Computed values

## tetragonal In<sub>4</sub>GeBi<sub>2</sub>S in I-42m
mBEEF results
ΔE<sub>f</sub>: -0.13 eV/atom